Compound & Space group & System & Theory & Work function [eV] \\
\hline
(11-20)-oriented Ta$_{9}$Ir$_{8}$AuGa$_{2}$Ge$_{7}$ surface & No. 156 & - & r2SCAN & 4.5 \\
(331)-oriented ScZrRu$_{2}$ surface & No. 225 & - & r2SCAN & 3.8 \\
(11-21)-oriented Mg$_{2}$Au surface & No. 180 & - & r2SCAN & 3.9 \\
(201)-oriented MgRh$_{2}$PdBi$_{2}$ surface & No. 65 & - & r2SCAN & 4.1 \\
HoScGa & Pnma & (001) surface & r2SCAN & 3.4 \\
(210)-oriented Ta$_{2}$BeB$_{2}$ surface & No. 127 & - & r2SCAN & 4.8 \\
Mg2Al3Si5 & P4/mmm & (103) surface & r2SCAN & 4.0 \\
(001)-oriented Cs$_{2}$Ag$_{3}$ surface & No. 71 & - & PBEsol & 1.5 \\
YMg2Si2 & P4/mmm & (102) surface & r2SCAN & 3.8 \\
(21-30)-oriented Zr$_{5}$IrSb$_{3}$ surface & No. 193 & - & r2SCAN & 3.8 \\
(100)-oriented CdSc$_{4}$InO$_{8}$ surface & No. 216 & - & r2SCAN & 3.0 \\
VW2Si6 & I4/mmm & (112) surface & r2SCAN & 4.1 \\
(110)-oriented half-Heusler LiAlSi surface & - & - & r2SCAN & 3.9 \\
(110)-oriented RhCuAl$_{2}$ surface & No. 225 & - & r2SCAN & 4.8 \\
(11-20)-oriented Cu$_{11}$Zn$_{4}$GeSe$_{16}$ surface & No. 160 & - & r2SCAN & 5.6 \\
HfVMo & Imma & (103) surface & r2SCAN & 3.8 \\
(0001)-oriented CoIr$_{2}$SeS$_{3}$ surface & No. 166 & - & r2SCAN+rVV10 & 5.3 \\
(120)-oriented Sc$_{2}$Si$_{3}$ surface & No. 43 & - & r2SCAN & 4.1 \\
(100)-oriented Bi$_{2}$Ta$_{3}$Te$_{5}$ surface & No. 217 & - & r2SCAN+rVV10 & 4.6 \\
(01-12)-oriented Ti$_{2}$W$_{3}$Re$_{2}$Os surface & No. 166 & - & r2SCAN & 4.0 \\
(110)-oriented CuZnS$_{2}$ surface & No. 122 & - & r2SCAN & 6.0 \\
(150)-oriented Mo$_{3}$B$_{4}$ surface & No. 71 & - & PBEsol & 5.0 \\
(0001)-oriented U$_{2}$Mo surface & No. 191 & - & r2SCAN+rVV10 & 4.0 \\
(131)-oriented SrAl$_{3}$ surface & No. 63 & - & r2SCAN & 3.7 \\
(100)-oriented Zr$_{4}$CN surface & No. 109 & - & r2SCAN & 3.3 \\
(310)-oriented Ni$_{3}$Pt$_{7}$ surface & No. 12 & - & r2SCAN & 5.2 \\
Hf2C & R-3m & (0001) surface & r2SCAN+D4 & 4.6 \\
(210)-oriented PdGeTe surface & No. 198 & - & r2SCAN+rVV10 & 4.7 \\
(112)-oriented TiMnCo$_{4}$Zn$_{2}$ surface & No. 123 & - & PBEsol & 4.7 \\
(101)-oriented Sc$_{2}$SbO$_{2}$ surface & No. 139 & - & r2SCAN & 4.2 \\
(110)-oriented B2 CaPd surface & - & - & r2SCAN & 3.1 \\
TbFe6Sn4(02-21) & R-3m & - & r2SCAN & 4.1 \\